NH/α-cristobalite SiO₂(101), surface groups: 2.4 OSiMe3 nm⁻² + 2.4 OH nm⁻², coverage 0.61 per nm², reacted: CH4N (with CH3 from the surface, on Si) by HSE06-D3//r²SCAN+rVV10 (remark: not checked against measurements; one of several forms of this termination; other products may be lower) => reactive adsorption energy from the gas (negative if exothermic) -4.51 eV